* InGaZnO<sub>4</sub> in a low-density amorphous state at 5.53 g/cm³, O atom (neighbours Zn at 1.95 Å (which has 3 O), Zn at 1.95 Å (4 O), In at 2.08 Å (5 O); 3.38 Å from the defect) at an O vacancy (charge 0; the missing O was bonded to 1 In, 1 Ga and 2 Zn; nearest metals In at 1.9 Å, Zn at 2.0 Å, Zn at 2.2 Å, Ga at 2.3 Å and Zn at 3.6 Å): LAK on r²SCAN geometries (remark: such values missed their lab check; a learned potential made the glass) ¹⁷O quadrupolar coupling constant C_Q 3.74 MHz, electric-field-gradient (EFG) asymmetry η 0.53